| formula | system | functional | remark | result |
|---|---|---|---|---|
| gaseous CHFClI | name: chlorofluoroiodomethane | ωB97M-V//ωB97X-D3(BJ) | - | C 2p share of the extra electron's orbital in the fragmented anion 66 %; Cl 3p share of the extra electron's orbital in the fragmented anion 12 %; F 2p share of the extra electron's orbital in the fragmented anion 9 %; C 2s share of the extra electron's orbital in the fragmented anion 7 %; share of the extra electron's orbital in the fragmented anion that lies outside the free atoms' occupied shells 6 %; root-mean-square radius of the extra electron's orbital in the fragmented anion 1.3 Å |
| gaseous AuMe3(PMe3) | name: trimethyl(trimethylphosphine)gold | ωB97M-V//ωB97X-D3(BJ) | the ion is at best metastable | C 2p share of the extra electron's orbital in the fragmented anion 50 %; Au 5d share of the extra electron's orbital in the fragmented anion 19 %; Au 6s share of the extra electron's orbital in the fragmented anion 15 %; C 2s share of the extra electron's orbital in the fragmented anion 7 %; share of the extra electron's orbital in the fragmented anion that lies outside the free atoms' occupied shells 7 %; root-mean-square radius of the extra electron's orbital in the fragmented anion 2.1 Å |
| gaseous Pt(CO)4 | name: tetracarbonylplatinum | ωB97M-V//ωB97X-D3(BJ) | - | C 2p share of the extra electron's orbital in the fragmented anion 64 %; O 2p share of the extra electron's orbital in the fragmented anion 24 %; share of the extra electron's orbital in the fragmented anion that lies outside the free atoms' occupied shells 13 %; root-mean-square radius of the extra electron's orbital in the fragmented anion 2.4 Å |
| gaseous CH2FCH=CH2 | name: 3-fluoropropene | ωB97M-V//ωB97X-D3(BJ) | the ion is at best metastable | C 2p share of the extra electron's orbital in the fragmented anion 100 %; root-mean-square radius of the extra electron's orbital in the fragmented anion 1.7 Å |
| gaseous Mo(CO)5(N2) | name: pentacarbonyl(dinitrogen)molybdenum | ωB97M-V//ωB97X-D3(BJ) | - | C 2p share of the extra electron's orbital in the fragmented anion 46 %; Mo 4d share of the extra electron's orbital in the fragmented anion 21 %; O 2p share of the extra electron's orbital in the fragmented anion 18 %; Mo 5s share of the extra electron's orbital in the fragmented anion 5 %; share of the extra electron's orbital in the fragmented anion that lies outside the free atoms' occupied shells 6 %; root-mean-square radius of the extra electron's orbital in the fragmented anion 2.2 Å |
| gaseous SeHMe | name: hydrido(methyl)selenium | ωB97M-V//ωB97X-D3(BJ) | the ion is at best metastable | C 2p share of the extra electron's orbital in the fragmented anion 95 %; root-mean-square radius of the extra electron's orbital in the fragmented anion 1.3 Å |
| gaseous Ru(CO)4(CNMe) | name: tetracarbonyl(methyl isocyanide)ruthenium | ωB97M-V//ωB97X-D3(BJ) | - | C 2p share of the extra electron's orbital in the fragmented anion 42 %; Ru 4d share of the extra electron's orbital in the fragmented anion 20 %; O 2p share of the extra electron's orbital in the fragmented anion 19 %; C 2s share of the extra electron's orbital in the fragmented anion 8 %; share of the extra electron's orbital in the fragmented anion that lies outside the free atoms' occupied shells 7 %; root-mean-square radius of the extra electron's orbital in the fragmented anion 2.1 Å |
| gaseous CF3OCHF2 | name: difluoromethyl trifluoromethyl ether | ωB97M-V//ωB97X-D3(BJ) | - | C 2p share of the extra electron's orbital in the fragmented anion 39 %; O 2p share of the extra electron's orbital in the fragmented anion 34 %; F 2p share of the extra electron's orbital in the fragmented anion 21 %; root-mean-square radius of the extra electron's orbital in the fragmented anion 2.0 Å |
| gaseous Ni(C2Me2)(CO)3 | name: (2-butyne)tricarbonylnickel | ωB97M-V//ωB97X-D3(BJ) | - | C 2p share of the extra electron's orbital in the fragmented anion 64 %; O 2p share of the extra electron's orbital in the fragmented anion 23 %; share of the extra electron's orbital in the fragmented anion that lies outside the free atoms' occupied shells 11 %; root-mean-square radius of the extra electron's orbital in the fragmented anion 2.3 Å |
| gaseous W(CO)5(N2) | name: pentacarbonyl(dinitrogen)tungsten | ωB97M-V//ωB97X-D3(BJ) | - | C 2p share of the extra electron's orbital in the fragmented anion 46 %; W 5d share of the extra electron's orbital in the fragmented anion 20 %; O 2p share of the extra electron's orbital in the fragmented anion 19 %; W 6s share of the extra electron's orbital in the fragmented anion 4 %; share of the extra electron's orbital in the fragmented anion that lies outside the free atoms' occupied shells 7 %; root-mean-square radius of the extra electron's orbital in the fragmented anion 2.2 Å |
| gaseous Si(OMe)3(StBu) | name: (tert-butanethiolato)trimethoxysilane | ωB97M-V//ωB97X-D3(BJ) | - | C 2p share of the extra electron's orbital in the fragmented anion 71 %; H 1s share of the extra electron's orbital in the fragmented anion 23 %; S 3p share of the extra electron's orbital in the fragmented anion 4 %; root-mean-square radius of the extra electron's orbital in the fragmented anion 1.8 Å |
| gaseous CHF2CF2CH2F | name: 1,1,2,2,3-pentafluoropropane | ωB97M-V//ωB97X-D3(BJ) | the ion is at best metastable | C 2p share of the extra electron's orbital in the fragmented anion 91 %; F 2p share of the extra electron's orbital in the fragmented anion 5 %; root-mean-square radius of the extra electron's orbital in the fragmented anion 1.2 Å |
| gaseous AlMe3(OMe2) | name: (dimethyl ether)trimethylaluminium | ωB97M-V//ωB97X-D3(BJ) | - | C 2p share of the extra electron's orbital in the fragmented anion 56 %; O 2p share of the extra electron's orbital in the fragmented anion 28 %; H 1s share of the extra electron's orbital in the fragmented anion 6 %; C 2s share of the extra electron's orbital in the fragmented anion 6 %; root-mean-square radius of the extra electron's orbital in the fragmented anion 2.1 Å |